Q: What does HISS+SOC give for barium zinc oxysulfide (BaZnOS) [P3m1, No. 156]?
A: The lowest zone-center optical phonon frequency (negative if imaginary) is 84.87 cm^-1.

Task: estimate the MACE-MPA-0 (machine-learned potential) result for RuPt [P4/mmm] (+5.4% shear strain between [100] and [001]).
Answer: lowest zone-center optical phonon frequency (negative if imaginary) 113.0 cm^-1

Q: What does HSE06 give for NiVTa2 [P4/mmm, No. 123]?
A: The lowest zone-center optical phonon frequency (negative if imaginary) is 94.47 cm^-1.

Task: estimate the HSE06 result for ordered Ba0.5Ca1.5Zn [P4mm, No. 99] (on the lattice of BaSr3Zn2).
Answer: lowest zone-center optical phonon frequency (negative if imaginary) 32.83 cm^-1

Task: estimate the r2SCAN+D3(BJ) result for chlorine monofluoride (ClF) [P21/c, No. 14] (at 1.5 GPa).
Answer: lowest zone-center optical phonon frequency (negative if imaginary) 68.29 cm^-1

Task: estimate the HSE06 result for TiCu3Al4 [P4/mmm].
Answer: lowest zone-center optical phonon frequency (negative if imaginary) 72.45 cm^-1

Task: estimate the HSE06 result for CuAu-ordered copper indium sulfide [P-4m2, No. 115].
Answer: lowest zone-center optical phonon frequency (negative if imaginary) 68.61 cm^-1

Task: estimate the PBEsol result for TiScN [P-6m2, No. 187] (on the lattice of ScZrN).
Answer: lowest zone-center optical phonon frequency (negative if imaginary) 61.06 cm^-1

Task: estimate the HSE06 result for PtCaN [P42/mmc, No. 131] (+3% biaxial strain in the (110) plane).
Answer: lowest zone-center optical phonon frequency (negative if imaginary) 52.32 cm^-1

Q: What does r2SCAN give for Al3BP3As [Pmm2, No. 25] (-1% biaxial strain in the (001) plane)?
A: The lowest zone-center optical phonon frequency (negative if imaginary) is 97.13 cm^-1, the average lattice thermal conductivity at 300 K is 37.09 W/m·K and the average lattice thermal conductivity of the isotopically pure crystal at 300 K is 37.23 W/m·K.

Task: estimate the r2SCAN result for Fe3Si [Fm-3m] (-1.2% uniaxial strain along [110]).
Answer: lowest zone-center optical phonon frequency (negative if imaginary) 236.9 cm^-1

Task: estimate the r2SCAN result for AlAsO4 [Cmmm].
Answer: lowest zone-center optical phonon frequency (negative if imaginary) 182.7 cm^-1, average lattice thermal conductivity at 300 K 52.35 W/m·K and average lattice thermal conductivity of the isotopically pure crystal at 300 K 52.45 W/m·K

Q: What does SevenNet-0 (machine-learned potential) give for PbPdYLi [F-43m, No. 216]?
A: The lowest zone-center optical phonon frequency (negative if imaginary) is 99.86 cm^-1.

Q: What does r2SCAN give for Al4PtIr2 [R-3m, No. 166]?
A: The lowest zone-center optical phonon frequency (negative if imaginary) is 98.34 cm^-1.

Q: What does HSE06 give for Pd3In [Pm-3m] (+1.5% biaxial strain in the (111) plane)?
A: The lowest zone-center optical phonon frequency (negative if imaginary) is 109.1 cm^-1.

Task: estimate the PET-OMAD-S (machine-learned potential) result for chalcopyrite copper indium telluride (-0.5% biaxial strain in the (110) plane).
Answer: lowest zone-center optical phonon frequency (negative if imaginary) 45.39 cm^-1